First-principles data

Compound & Symmetry & Case & Method & Remark & Result \\
\hline
rocksalt ScS & - & - & PBE & - & density of states within about 0.2 eV of the Fermi level 0.546 states/eV per atom; mean Fermi velocity 7.125 10⁵ m/s; shear modulus (Hill average) 53.20 GPa; Young's modulus (Hill average) 135.6 GPa; elastic constant C11 237.3 GPa; elastic constant C12 31.80 GPa \\
TaWC2 & Pmm2 & - & r2SCAN & - & density of states within about 0.2 eV of the Fermi level 0.607 states/eV per atom; mean Fermi velocity 3.724 10⁵ m/s \\
WReS4 & P-6m2 & - & rev-vdW-DF2 & - & density of states within about 0.2 eV of the Fermi level 0.637 states/eV per atom \\
Mo6CoCu & Pm-3 & - & MS2 & - & density of states within about 0.2 eV of the Fermi level 1.205 states/eV per atom \\
WNbSiGe & Pmm2 & - & MS2 & - & density of states within about 0.2 eV of the Fermi level 0.517 states/eV per atom \\
VSi3 & Pm-3n & - & PBEsol & - & density of states within about 0.2 eV of the Fermi level 0.591 states/eV per atom; spin polarisation near the Fermi level -55.96 %; largest spin moment on one atom 1.001 μB \\
Ru4Cu3Al3 & C2/m & biaxially strained by +1.5% in the (001) plane & r2SCAN & - & density of states within about 0.2 eV of the Fermi level 0.762 states/eV per atom; energy relative to the unstrained cell 3.494 meV/atom; mean in-plane stress, positive in tension 2.810 GPa \\
CuSn3O4 & P4mm & - & PBEsol & - & density of states within about 0.2 eV of the Fermi level 0.221 states/eV per atom \\
TaNb2CN2 & Immm & - & revPBE & - & density of states within about 0.2 eV of the Fermi level 0.427 states/eV per atom \\
NbMoN2 & P-6m2 & - & PBE & - & density of states within about 0.2 eV of the Fermi level 0.434 states/eV per atom; mean Fermi velocity 4.057 10⁵ m/s \\
NiAuSn8 & C222 & biaxially strained by +1.2% in the (100) plane & PBE & - & density of states within about 0.2 eV of the Fermi level 0.398 states/eV per atom \\
Ag7Cd & Cmmm & biaxially strained by +2% in the (010) plane & r2SCAN & - & density of states within about 0.2 eV of the Fermi level 0.248 states/eV per atom \\
Pt2Pd4GeSi2 & Amm2 & under uniaxial strain of +1.6% in the [001] direction & r2SCAN & - & density of states within about 0.2 eV of the Fermi level 0.197 states/eV per atom \\
GaHF & F-43m & at 12 GPa & r2SCAN & - & density of states within about 0.2 eV of the Fermi level 0.529 states/eV per atom; mean Fermi velocity 3.165 10⁵ m/s \\
ZrSiTe & P4/nmm & - & PBE & - & density of states within about 0.2 eV of the Fermi level 0.250 states/eV per atom; shear modulus (Hill average) 33.52 GPa; Young's modulus (Hill average) 77.36 GPa; elastic constant C11 170.2 GPa; elastic constant C12 32.31 GPa; elastic constant C13 17.64 GPa \\
PdCoSi2 & Pmc2_1 & - & SCAN & - & density of states within about 0.2 eV of the Fermi level 0.269 states/eV per atom \\
NbSe2 & - & nanosheet, in-plane strain: -0.75%, biaxial & LDA & - & density of states within about 0.2 eV of the Fermi level 0.868 states/eV per atom; energy relative to the unstrained cell 1.760 meV/atom; mean in-plane stress, positive in tension -0.999 N/m \\
RuCoPtNi & P4mm & - & PBE & - & density of states within about 0.2 eV of the Fermi level 1.425 states/eV per atom; mean Fermi velocity 2.565 10⁵ m/s; largest spin moment on one atom 0.000 μB \\
AlBP2 & Cm & - & PBE & - & density of states within about 0.2 eV of the Fermi level 0.194 states/eV per atom \\
HfTaNbN3 & Imm2 & +3.6% uniaxial strain along [001] & PBE & - & density of states within about 0.2 eV of the Fermi level 0.286 states/eV per atom; energy relative to the unstrained cell 12.16 meV/atom; uniaxial stress, positive in tension 9.760 GPa \\
Fe5NiSnGe & Amm2 & - & BLYP & - & density of states within about 0.2 eV of the Fermi level 0.649 states/eV per atom; spin polarisation near the Fermi level -13.26 %; largest spin moment on one atom 2.417 μB \\
RuAl3 & R-3m & - & LDA (VWN) & - & density of states within about 0.2 eV of the Fermi level 0.468 states/eV per atom; mean Fermi velocity 7.269 10⁵ m/s \\
PtCo3Si4 & P4mm & - & PBEsol & - & density of states within about 0.2 eV of the Fermi level 0.825 states/eV per atom; spin polarisation near the Fermi level -47.76 %; largest spin moment on one atom 0.609 μB \\
Ca2In3As3 & P4mm & - & PBE+D2 & - & density of states within about 0.2 eV of the Fermi level 0.280 states/eV per atom \\
TaSiC2 & P3m1 & - & rSCAN & - & density of states within about 0.2 eV of the Fermi level 0.187 states/eV per atom \\
HfSc3 & P-6m2 & - & RPBE & - & density of states within about 0.2 eV of the Fermi level 1.874 states/eV per atom; mean Fermi velocity 1.958 10⁵ m/s \\
CsCl-type CoSi & Pm-3m & - & LDA & - & density of states within about 0.2 eV of the Fermi level 0.967 states/eV per atom; mean Fermi velocity 2.529 10⁵ m/s; spin polarisation near the Fermi level -36.27 %; largest spin moment on one atom 0.272 μB \\
Ta2TiSi6 & C222 & - & r2SCAN & - & density of states within about 0.2 eV of the Fermi level 0.230 states/eV per atom \\
TiMoC2 & R-3m & - & PBE & - & density of states within about 0.2 eV of the Fermi level 0.325 states/eV per atom; mean Fermi velocity 5.349 10⁵ m/s \\
ScSbSeTe2 & R3m & - & LDA & doubtful & density of states within about 0.2 eV of the Fermi level 0.020 states/eV per atom \\
HfTi2V2N5 & R-3m & - & r2SCAN & - & density of states within about 0.2 eV of the Fermi level 0.491 states/eV per atom \\
TaWS2Se2 & P-6m2 & biaxially strained by +1.5% in the (0001) plane & PBE+D3(BJ) & - & density of states within about 0.2 eV of the Fermi level 0.445 states/eV per atom; energy relative to the unstrained cell 6.489 meV/atom; mean in-plane stress, positive in tension 3.531 GPa \\